Q: What does r²SCAN give for Sc4Bi2O [I4/mmm]?
A: The incompressibility is 80 GPa.

Task: estimate the r2SCAN+rVV10 result for CrP₂Se₆ [R3].
Answer: incompressibility 23 GPa

Q: What does r2SCAN+rVV10 give for Y₆PtI₁₀ [P1̄]?
A: The incompressibility is 22 GPa.

Task: estimate the r²SCAN result for Mg₅GaSn₆ [Cmmm].
Answer: incompressibility 50 GPa

Task: estimate the r²SCAN result for Mg2Sn3O8 [P63mc].
Answer: incompressibility 132 GPa

Q: What does r²SCAN give for Sr2CaCu3O6 [P4/mmm]?
A: The incompressibility is 101 GPa.

Task: estimate the r2SCAN+rVV10 result for C13H22N2O [P-1].
Answer: incompressibility 12 GPa

Q: What does r²SCAN give for LaCu₃S₃ [R3̄]?
A: The incompressibility is 79 GPa.

Q: What does r²SCAN give for LaBiO₄ [C2/c]?
A: The incompressibility is 122 GPa.

Task: estimate the r²SCAN result for Ba2Pd3Zn [Pmm2].
Answer: incompressibility 53 GPa

Q: What does r²SCAN give for Y2Si2O7 [P21/m]?
A: The incompressibility is 126 GPa.
Measurements on Y2Si2O7 (γ, P21/c) find a bulk modulus of 112 GPa (ceramic).

Task: estimate the r2SCAN+rVV10 result for SrBi₂SnS₆ [R3].
Answer: incompressibility 59 GPa

Task: estimate the r²SCAN result for ZrTiZnAl [P4mm].
Answer: incompressibility 110 GPa

Q: What does r2SCAN+rVV10 give for Ba₂PCl [R3̄m]?
A: The incompressibility is 32 GPa.

Q: What does r²SCAN give for V5FeSi2 [P-4m2]?
A: The incompressibility is 194 GPa.

Task: estimate the r²SCAN result for IrCuIn₄ [P4/mmm].
Answer: incompressibility 92 GPa